cubic Ir(111) deposited on cubic LaTe(100) by r2SCAN+rVV10 -> work of separation W_sep 2.61 J m⁻², shortest nearest-neighbour distance across the interface 2.72 Å, ΔΦ (Ir relative to LaTe) 2.83 eV
cubic LiF(100) deposited on hexagonal Al5C3N(0001) by r2SCAN+rVV10 -> work of separation W_sep 0.563 J m⁻², shortest nearest-neighbour distance across the interface 2.06 Å, interface dipole (ID) -1.16 eV
Im-3m Cs(100) on Pm-3m LaPd3(100), fit 2 by r2SCAN+rVV10 -> work of separation W_sep 1.51 J m⁻², shortest nearest-neighbour distance across the interface 3.28 Å, ΔΦ (Cs relative to LaPd3) -2.74 eV
cubic NbN(100) deposited on cubic YH2(111) by r2SCAN+rVV10 -> work of separation W_sep 1.90 J m⁻², shortest nearest-neighbour distance across the interface 2.00 Å, ΔΦ (NbN relative to YH2) 0.217 eV
trigonal TiTe2(0001) deposited on cubic Bi2Ru2O7(111) by r2SCAN+rVV10 -> work of separation W_sep 0.695 J m⁻², shortest nearest-neighbour distance across the interface 2.95 Å, ΔΦ (TiTe2 relative to Bi2Ru2O7) 1.13 eV
P63/mcm Sc5Si3(0001) on P-3m1 La2O3(01-11), fit 2 by r2SCAN+rVV10 (remark: this method failed a lab check: work of separation) -> work of separation W_sep 1.48 J m⁻²
cubic SrO(100) deposited on tetragonal Ca3BN3(110) by r2SCAN+rVV10 -> work of separation W_sep 0.941 J m⁻², shortest nearest-neighbour distance across the interface 2.52 Å, interface dipole (ID) -0.953 eV
GaSe(0001) [P-6m2] deposited on hexagonal TlInS2(0001) by r2SCAN+rVV10 -> work of separation W_sep 0.198 J m⁻², shortest nearest-neighbour distance across the interface 3.74 Å, interface dipole (ID) 0.0924 eV